Within DFT-r2SCAN, tetragonal CaYCuZn (space group #99) is found to have a R(450 nm) of 39 %, a R(550 nm) of 41 %, a R(633 nm) of 52 % and a R(650 nm) of 56 %.